1. Ge2InO7Y in C2: DFT-r2SCAN ⟨ε∞⟩ 3.439, orientationally averaged refractive index in the long-wavelength limit 1.854
2. MgRhZn in I4mm: DFT (LDA) D(E) averaged from about 0.2 eV below to about 0.2 eV above EF 0.257 states/eV per atom, Fermi-surface average of vF 7.440 10⁵ m/s, ħω_p (directional average) 5.253 eV, basal-plane Drude plasma energy ħω_p 4.660 eV, free-carrier plasma energy in the c direction 6.273 eV, direction-averaged ρλ 13.91 10⁻¹⁶ Ω m²